Calculated properties

Task: estimate the r²SCAN + T-matrix and Boltzmann transport result for substitutional Se on the C site (SeC) in zincblende silicon carbide (defect charge +1, spin moment 1 μB, phonon-electron scattering not included) (remark: this method missed its lab check on dopants that give free carriers; the defect's scattering is probably a little low; leaves out scattering by the defect's spin or reorientation; may not be converged in the phonon mesh; rough, as it's largely extrapolated to long waves; sensitive to a small gap between the defect's levels).
Answer: lattice thermal conductivity at 300 K (1e21 defects/cm³) 85.3 W/(m K)

Task: estimate the PBE0-D3(BJ) result for gaseous SiH2(NCMe) (NCMe: acetonitrile).
Answer: dipole moment 7.08 D, HOMO energy -5.19 eV, theoretical HOMO-LUMO gap 4.43 eV, zero-point energy 162.1 kJ/mol, standard entropy at 298 K 321 J/(mol K) and harmonic wavenumber of the strongest infrared band 2044 cm-1

Task: estimate the LAK on r²SCAN geometries result for a Zn atom (neighbours O at 1.91, 1.98, 2.00 and 2.09 Å; nearest metal Ga at 2.76 Å; 3.48 Å from the defect) at interstitial H (charge 0; as H on metal; nearest metals Zn at 1.8 Å, Zn at 1.8 Å, Ga at 2.4 Å, Ga at 2.7 Å and Zn at 3.0 Å) in amorphous mixed oxide of indium, gallium and zinc in the atomic proportions 1:3:6 (remark: a learned potential made the glass; the structure isn't a minimum in HSE06; the isotropic part lacks core polarization; this form is never the stable one in HSE06).
Answer: isotropic ⁶⁷Zn hyperfine coupling -6.9 MHz, principal ⁶⁷Zn hyperfine value (smallest in size) -6.0 MHz, principal ⁶⁷Zn hyperfine value (middle in size) -7.0 MHz and principal ⁶⁷Zn hyperfine value (largest in size) -7.8 MHz

Task: estimate the ωB97M(2) with measured sublimation enthalpies result for the reaction Ru(Me-amd)2(CO)2(g) + 8 O3(g) → Ru(s) + 4 CO2(g) + 4 HCN(g) + 2 CO(g) + 7 H2(g) + 8 O2(g) (Me-amd: N,N'-dimethylacetamidinate) (remark: the same calculation in ωB97M-V missed its lab check).
Answer: reaction enthalpy at 298 K -24.40 eV

Task: estimate the a collision-limit estimate on CCSD(T)//PBE0-D3(BJ) result for the gas-phase reaction Ir(MeCp)(C4H6) → Ir(MeCp) + butadiene (C4H6: butadiene) (remark: not checked against measurements).
Answer: log10 of an upper bound on the high-pressure rate constant in s⁻¹ (200 °C) -30.0, log10 of an upper bound on the high-pressure rate constant in s⁻¹ (300 °C) -21.1 and log10 of an upper bound on the high-pressure rate constant in s⁻¹ (400 °C) -14.8

Q: What does rev-vdW-DF2 give for O adatom layer on CoAl(110) terminated by both Al and Co atoms (supercell area of 0.91 nm²) (remark: not checked against measurements; the surface itself rearranges; at best metastable in rev-vdW-DF2; lies above a mixture of thinner and denser layers in rev-vdW-DF2)?
A: The mean formation energy per adsorbate (14.3 per nm², against O2(g)) is -3.18 eV.

Task: estimate the PBE0-D3(BJ)//ωB97X-D3(BJ) result for the gas-phase dissociative electron attachment e⁻ + GeH(OMe)2 → Ge(OMe)2 + H⁻ (remark: not checked against measurements).
Answer: thermochemical threshold energy at 0 K 0.52 eV

Task: estimate the PBEsol (partly with r²SCAN force constants) + T-matrix and Boltzmann transport result for a vacancy on the Zn sublattice of indium gallium zinc oxide (R3m) (modeled as ordered, 1 x 10^20 defects per cm^3 of charge -2, ignoring phonon scattering by free carriers, mean over all directions) (remark: the same calculation in r2SCAN missed its lab check on dopants that give free carriers; the defect's scattering is probably a little low; the real, disordered material conducts heat much less well; a lower structure may have been missed; this charge state may not be the stable one).
Answer: lattice thermal conductivity at 300 K (free paths limited by boundaries to 20 nm) 4.46 W/(m K), lattice thermal conductivity at 300 K (free paths limited by boundaries to 100 nm) 7.18 W/(m K) and lattice thermal conductivity at 300 K (free paths limited by boundaries to 1000 nm) 11.9 W/(m K)

Task: estimate the r2SCAN result for tungsten (Im-3m) (pulled along [111] under a steady isostatic pressure of 4 GPa, otherwise free to deform, stress and strain zeroed after pressurization).
Answer: true tensile stress (at 1% tensile strain) 4.08 GPa, true tensile stress (at 2.5% tensile strain) 9.39 GPa, true tensile stress (at 5% tensile strain) 16.6 GPa, true tensile stress (at 7.5% tensile strain) 22.9 GPa, true tensile stress (at 10% tensile strain) 27.1 GPa and true tensile stress (at 12.5% tensile strain) 31.4 GPa

Task: estimate the r²SCAN+rVV10//rev-vdW-DF2 result for CH3CCH adsorbed on Ru/Si-terminated CsCl-type RuSi(110) (remark: the same calculation in rev-vdW-DF2 missed its lab check).
Answer: adsorption energy (negative if bound) -1.89 eV and formation energy (against CH4(g) and H2(g)) 3.41 eV

Task: estimate the r²SCAN+rVV10 result for the band of the symmetric As-H stretch of AsH2 bonded to Si (one mode per cell) at the reacting site after the step AsH3(g) → AsH2* + H* (at the two atoms of one dimer (bare Si and bare Si)) on clean Si0.5Ge0.5(001)-2×1 (2.5 nm² surface cell) (remark: the product may have lower forms).
Answer: harmonic wavenumber 2122 cm-1, anharmonic wavenumber (Morse estimate) 2040 cm-1 and harmonic wavenumber with D in place of H 1511 cm-1

Q: What does ωB97M-V/SMD//B3LYP-D4 with no outer waters give for the aqueous conversion of [Co(C2H3O2)(OH)(H2O)4] (octahedral, quartet, ligand bound by 1 carboxyl O) to [Co(C2H3O2)(OH)(H2O)2] (trigonal bipyramidal, quartet, ligand bound by 2 carboxyl O) (balanced by liquid water; ligand, in any protonation state: acetate) (remark: not checked against measurements)?
A: The standard Gibbs energy change at 25 °C is -5.3 kJ/mol.

Q: What does ωB97M-V//ωB97X-D3(BJ) give for the SnBrI2⁻ + I dissociation channel of isolated SnBrI3⁻ (remark: not checked against measurements)?
A: The dissociation energy at 0 K is 1.00 eV.

Q: What does ωB97M-V without VV10//ωB97X-D3(BJ) give for gaseous NbMe2 (name: dimethylniobium)?
A: The dipole moment is 0.92 D.

Q: What does HSE06 give for a Si dangling bond (backed by two N and one O) near the interface of Si2N2O on Si(001) (3.4 Å into the amorphous Si2N2O from interface 2) (remark: one site in one model; one charge is only metastable; this method missed its lab check)?
A: The transition level above valence band of Si (+1/0) is 1.79 eV, the transition level above valence band of Si (+1/-1) is 1.62 eV and the transition level above valence band of Si (0/-1) is 1.46 eV.

Q: What does HSE06 give for an O vacancy in a stack of amorphous HfO2 between TaN(001) electrodes (3.7 Å from the electrode's outer plane at interface 2, in the amorphous HfO2, at a site bonded to 3 Hf, 8.0×10¹³ per cm²) (remark: one site in one model; only its sign was checked against measurements)?
A: The shift of the electron barrier (positive if the effective work function rises) is -0.01 eV.

Q: What does DD-RSH-CAM give for Ir on Si's site in α-Si3N4 (P31c) (on the 6c site with 4 N neighbours at a mean 1.74 Å)?
A: The zero phonon line (hole capture at charge -1) is 3.82 eV, the relaxation energy (hole capture at charge -1) is 0.82 eV, the mean phonon energy (hole capture at charge -1) is 89 meV, the lower bound on the Huang Rhys factor (hole capture at charge -1) is 9.2, the classical barrier to nonradiative capture (hole capture at charge -1) is 2.72 eV and the emission peak if radiative (hole capture at charge -1) is 2.99 eV.

Task: estimate the B3LYP-D4/C-PCM result for the second transition state in the aqueous cleavage of the Si-Si bond of SiH-Si across the dimer of a nine-atom cage cut from Si(100) and capped with H (a cluster model of silicon) by HF (3 further explicit waters, etchant at 1 mol/L, direct path with no adduct; at this point: H transfer).
Answer: Si-Si distance (bond to the leaving group) 5.023 Å and magnitude of the imaginary frequency 533 cm-1

Task: estimate the HSE06 on r²SCAN geometries result for an In atom (bonded to 5 O; 3.16 Å from the defect) at an O vacancy (charge +2; the missing O was bonded to 3 In; nearest metals In at 2.5 Å, In at 2.9 Å, In at 3.2 Å, In at 3.6 Å and In at 3.8 Å) in In2O3 in the amorphous phase (remark: such values missed their lab check, which had only other elements; a learned potential made the glass; includes a lasting rearrangement of the glass; the sign means little, as η is near 1).
Answer: quadrupole coupling C_Q of ¹¹⁵In 350 MHz

Task: estimate the HISS result for a vacancy of N in Si2N2O (Cmc21) (net spin 0 μB at charge +1 and 1 μB at charge 0) (remark: the same atoms are lower as another defect; from an extrapolated curve; such barriers missed their lab check, and real ones can be far lower).
Answer: classical capture barrier from the configuration-coordinate curves (electron capture at charge +1) 1.01 eV

Q: What does harmonic transition-state theory on rev-vdW-DF2 give for *Al(CH3)F2 → *Al(CH3)F + *F on RuAl(100) (Al-terminated) (remark: this method missed its lab check on barriers)?
A: The log10 of the forward rate constant in s⁻¹ (200 °C) is 2.4, the log10 of the forward rate constant in s⁻¹ (300 °C) is 4.3, the log10 of the forward rate constant in s⁻¹ (400 °C) is 5.7, the log10 of the backward rate constant in s⁻¹ (300 °C, per site at unit coverages) is 10.5 and the log10 of the reaction probability per collision from the gas (300 °C) is 0.0.

Q: What does r2SCAN give for diffusion of germanium along a Σ7 (321)[-111] symmetrical tilt grain boundary in face-centered cubic gold (remark: this method missed its lab check)?
A: The migration barrier of the pair of substitutional Ge and a vacancy on Au sites (along [-111]) is 0.44 eV and the migration barrier of the pair of substitutional Ge and a vacancy on Au sites (along [1-45]) is 0.44 eV.

Q: What does PBEsol + Landauer transport give for Ti at the (221)[1-10] Σ9 STGB of fcc Cu (occupying Cu lattice sites, 1.3 solutes per nm²) (remark: the same calculation in r2SCAN missed its lab check on pure metals' clean boundaries; may not be converged)?
A: The specific resistance added to the clean boundary's is 0.156 fΩ m², the specific resistance is 0.402 fΩ m², the mean electron reflection probability is 31.4 % and the Landauer conductance per area is 0.7817 ×10¹⁵ S/m².

Q: What does B2GP-PLYP-D3(BJ)//ωB97X-D3(BJ) give for the gas-phase dissociative ionization e⁻ + Nb(NtBu) → Nb⁺ + NtBu + 2 e⁻ (remark: not checked against measurements; an atom's spin-orbit lowering may be too small)?
A: The thermochemical threshold energy at 0 K is 12.25 eV.